hexagonal TaN (space group P-62m), iodine trapped by the tantalum vacancy, energetically preferred site on the tantalum sublattice, iodine adjacent to 3 N and 1 Ta by DFT-r2SCAN -> shortest I-N distance 2.25 Å, shortest I-Ta distance 2.68 Å, distance of I from the nearest ideal Ta site (a vacated one) 0.31 Å